At the PBE+U level, Bi4MnGa7O18 (P2) shows a lattice constant a of 7.994 Å, a lattice constant b of 5.995 Å, a lattice constant c of 8.566 Å and a β of the conventional cell of 90.80 °.
At the PBEsol level, NiCo2Fe3 (P-3m1) shows a density of states within about 0.2 eV of the Fermi level of 1.242 states/eV per atom, a spin polarisation near the Fermi level of -74.86 % and a largest spin moment on one atom of 2.787 μB.